Calculated properties

With r2SCAN meta-GGA, we obtain for LiTiFeGa in F-43m a magnetic moment of 0.33 μB per atom.
Calculations on Na$_{2}$Rh$_{2}$Ga$_{2}$B in I4/mmm, No. 139 with r2SCAN meta-GGA yield a magnetic moment of 0.00 μB per atom.
With r²SCAN+rVV10, we obtain for CoGa$_{2}$VTe$_{6}$ in P3m1, No. 156 a magnetic moment of 0.00 μB per atom.
With r2SCAN meta-GGA, we obtain for MnTh$_{2}$CN$_{2}$ in Immm, No. 71 a magnetic moment of 0.00 μB per atom.
Calculations on V$_{2}$SiO$_{4}$ in Pnma, No. 62 with r²SCAN+U (remark: the magnetic order is undecided) yield a magnetic moment of 0.00 μB per atom.
With r2SCAN meta-GGA, we obtain for HfTaN$_{3}$ in Pba2, No. 32 a magnetic moment of 0.00 μB per atom.
Calculations on ZnAl2SnO5 in C2/m with r²SCAN+rVV10 yield a magnetic moment of 0.00 μB per atom.
Calculations on Au$_{2}$IrO$_{3}$ in C2/m, No. 12 with r2SCAN meta-GGA yield a magnetic moment of 0.00 μB per atom.
With r2SCAN meta-GGA, we obtain for MgScNH$_{2}$ in P3m1, No. 156 a magnetic moment of 0.00 μB per atom.
With r2SCAN meta-GGA, we obtain for Lu3GaC in Pm-3m a magnetic moment of 0.00 μB per atom.
Calculations on Sc$_{2}$BiTe in Pbcm, No. 57 with r2SCAN meta-GGA yield a magnetic moment of 0.00 μB per atom.
With r²SCAN+D4, we obtain for Si(CN)F$_{3}$ in R3m, No. 160 a magnetic moment of 0.00 μB per atom.
With r²SCAN+rVV10, we obtain for LaBiZnO4 in P-1 a magnetic moment of 0.00 μB per atom.
With r2SCAN meta-GGA, we obtain for Nb5Te4 in I4/m a magnetic moment of 0.00 μB per atom.
With r2SCAN meta-GGA, we obtain for NaZnBi$_{6}$ in R-3m, No. 166 a magnetic moment of 0.00 μB per atom.
Calculations on SrPtAs$_{2}$O$_{5}$ in Pmmn, No. 59 with r2SCAN meta-GGA yield a magnetic moment of 0.00 μB per atom.
With r2SCAN meta-GGA, we obtain for BaSrCu$_{2}$S$_{3}$ in C2, No. 5 a magnetic moment of 0.00 μB per atom.
Calculations on SnGeO$_{4}$ in I4$_{1}$/a, No. 88 with r²SCAN+rVV10 yield a magnetic moment of 0.00 μB per atom.
With r²SCAN+rVV10, we obtain for RhZrTe4 in P-3m1 a magnetic moment of 0.00 μB per atom.
Calculations on Hf5B2 in P-6m2 with r2SCAN meta-GGA yield a magnetic moment of 0.00 μB per atom.
Calculations on SrFeN in Cmcm, No. 63 with r2SCAN meta-GGA yield a magnetic moment of 0.00 μB per atom.
Calculations on Mg$_{2}$SiO$_{4}$ (magnesium orthosilicate) in P4/nmm, No. 129 with r2SCAN meta-GGA yield a magnetic moment of 0.00 μB per atom.
Calculations on V$_{3}$Si$_{2}$O$_{8}$ in C2, No. 5 with r²SCAN+U yield a magnetic moment of 0.00 μB per atom.
Calculations on La$_{2}$Zn$_{3}$P$_{4}$ in P2$_{1}$/m, No. 11 with r²SCAN+rVV10 yield a magnetic moment of 0.00 μB per atom.